1. gallium nitride, gallium-site beryllium: the study of a defect (r2SCAN, against HSE06's band edges) defect's formation energy in mid-gap, under the growth that favours it 1.32 eV
2. hexagonal zinc selenide, zinc-site gold: the study of a defect (r2SCAN, against HSE06's band edges, with one trapped carrier's self-interaction removed) defect's formation energy in mid-gap, under the growth that favours it 0.88 eV
3. Zn2SnSiP4 (I-4), Ag on Zn's site: the study of a defect (r2SCAN, against HSE06's band edges) defect's formation energy in mid-gap, under the growth that favours it 0.48 eV, defect's formation energy in mid-gap on its cheapest site, under the growth that favours it 0.48 eV
4. barium tetragermanate-type BaSi4O9 (P321), sodium interstitial: the study of a defect (r2SCAN, against HSE06's band edges, with one trapped carrier's self-interaction removed) defect's formation energy in mid-gap, under the growth that favours it 0.25 eV, interstitial's formation energy in mid-gap, from its element -0.70 eV
5. pseudowollastonite-type strontium germanate (C2/c), copper interstitial: the study of a defect (r2SCAN, against HSE06's band edges) defect's formation energy in mid-gap, under the growth that favours it 0.94 eV, mid-gap cost of interstitial Cu from its element 0.94 eV
6. rhombohedral LaBiO3 (R3c), lanthanum-site barium: the study of a defect (r2SCAN, against HSE06's band edges) defect's formation energy in mid-gap, under the growth that favours it -0.16 eV
7. orthorhombic zirconium titanate (P2_12_12), lithium interstitial: the study of a defect (r2SCAN, against HSE06's band edges, with one trapped carrier's self-interaction removed) defect's formation energy in mid-gap, under the growth that favours it -1.21 eV, interstitial's formation energy in mid-gap, from its element -2.97 eV
8. tetragonal indium monosulfide (I4/mmm), iron interstitial: the study of a defect (r2SCAN, against HSE06's band edges) defect's formation energy in mid-gap, under the growth that favours it 0.62 eV, interstitial's formation energy in mid-gap, from its element 0.62 eV
9. pyrochlore-type scandium disilicate, nitrogen interstitial: the study of a defect (r2SCAN, against HSE06's band edges) defect's formation energy in mid-gap, under the growth that favours it 6.28 eV, interstitial's formation energy in mid-gap, from its element 5.25 eV
10. rankinite (tricalcium disilicate), copper interstitial: the study of a defect (r2SCAN, against HSE06's band edges) defect's formation energy in mid-gap, under the growth that favours it 2.05 eV, interstitial's formation energy in mid-gap, from its element 2.05 eV
11. monoclinic PZT 80/20 (Cm), titanium-site scandium: the study of a defect (r2SCAN, against HSE06's band edges) defect's formation energy in mid-gap, under the growth that favours it -0.26 eV
12. orthorhombic gallium tantalate (Pnc2), gallium-site rhodium: the study of a defect (r2SCAN, against HSE06's band edges) defect's formation energy in mid-gap, under the growth that favours it 0.31 eV
13. 1T-TiS2 (P-3m1), interstitial Cu: the study of a defect (r2SCAN+rVV10, against HSE06's band edges) defect's formation energy in mid-gap, under the growth that favours it 0.06 eV, interstitial's formation energy in mid-gap, from its element -0.52 eV
14. 3R-molybdenum diselenide, nickel interstitial: the study of a defect (r2SCAN+rVV10, against HSE06's band edges) defect's formation energy in mid-gap, under the growth that favours it 0.88 eV, interstitial's formation energy in mid-gap, from its element 0.88 eV
15. rhombohedral Ta2W2O11 (R-3m), tantalum-site selenium: the study of a defect (r2SCAN+rVV10, against HSE06's band edges) defect's formation energy in mid-gap, under the growth that favours it 2.27 eV, defect's formation energy in mid-gap on its cheapest site, under the growth that favours it 2.27 eV
16. CdI2-type silicon disulfide (P-3m1), silicon-site manganese: the study of a defect (r2SCAN+rVV10, against HSE06's band edges) defect's formation energy in mid-gap, under the growth that favours it -0.21 eV
17. hexagonal silicon pyrophosphate (P6_3/m), oxygen self-interstitial: the study of a defect (r2SCAN, against HSE06's band edges) defect's formation energy in mid-gap, under the growth that favours it 3.31 eV, interstitial's formation energy in mid-gap, from its element 2.21 eV
18. Aurivillius-phase strontium bismuth tantalate (Cmc2_1), bismuth-site lead: the study of a defect (r2SCAN, against HSE06's band edges) defect's formation energy in mid-gap, under the growth that favours it 0.38 eV
19. trigonal molybdenum sulfide selenide (P-3m1), sulfur-site germanium: the study of a defect (r2SCAN+rVV10, against HSE06's band edges) defect's formation energy in mid-gap, under the growth that favours it 1.60 eV
20. tetragonal Cd2SnSiAs4 (I-4), silicon-site antimony: the study of a defect (r2SCAN+rVV10, against HSE06's band edges) defect's formation energy in mid-gap, under the growth that favours it 0.57 eV
21. Sc2O3 (R-3c), Cr on Sc's site: the study of a defect (r2SCAN, against HSE06's band edges) defect's formation energy in mid-gap, under the growth that favours it 0.58 eV
22. triclinic Sb16Se21S3 (P-1), selenium-site germanium: the study of a defect (r2SCAN+rVV10, against HSE06's band edges) defect's formation energy in mid-gap, under the growth that favours it 1.27 eV
23. monoclinic Cu2ZnSiTe2Se2 (C2), silicon-site vanadium: the study of a defect (r2SCAN, against HSE06's band edges) defect's formation energy in mid-gap, under the growth that favours it 1.10 eV
24. cubic tin disulfide (Fd-3m), tin-site cobalt: the study of a defect (r2SCAN, against HSE06's band edges) defect's formation energy in mid-gap, under the growth that favours it 1.01 eV
25. monoclinic CaAl2Br8 (C2/m), aluminum-site cobalt: the study of a defect (r2SCAN+rVV10, against HSE06's band edges) defect's formation energy in mid-gap, under the growth that favours it 1.19 eV, defect's formation energy in mid-gap on its cheapest site, under the growth that favours it 1.19 eV
26. spinel CuIn5S8, sulfur-site phosphorus: the study of a defect (r2SCAN, against HSE06's band edges, with one trapped carrier's self-interaction removed) defect's formation energy in mid-gap, under the growth that favours it 1.36 eV
27. monoclinic GaAl3N4 (Pm), aluminum-site iron: the study of a defect (r2SCAN, against HSE06's band edges) defect's formation energy in mid-gap, under the growth that favours it 1.47 eV
28. tetragonal Ag2AlBS4 (I-4), chlorine interstitial: the study of a defect (r2SCAN, against HSE06's band edges) defect's formation energy in mid-gap, under the growth that favours it 2.52 eV, interstitial's formation energy in mid-gap, from its element 1.20 eV
29. orthorhombic Sr3PdAs2 (Pnma), cobalt interstitial: the study of a defect (r2SCAN+rVV10, against HSE06's band edges) defect's formation energy in mid-gap, under the growth that favours it 1.72 eV, interstitial's formation energy in mid-gap, from its element 1.72 eV
30. tetragonal InAsS4 (I-4), sulfur-site bromine: the study of a defect (r2SCAN+rVV10, against HSE06's band edges) defect's formation energy in mid-gap, under the growth that favours it 1.33 eV
31. La4Bi2O9 (P1), Mg on Bi's site: the study of a defect (r2SCAN, against HSE06's band edges, with one trapped carrier's self-interaction removed) defect's formation energy in mid-gap, under the growth that favours it 0.76 eV
32. triclinic tungsten trioxide, silver interstitial: the study of a defect (r2SCAN, against HSE06's band edges) defect's formation energy in mid-gap, under the growth that favours it -0.23 eV, interstitial's formation energy in mid-gap, from its element -0.23 eV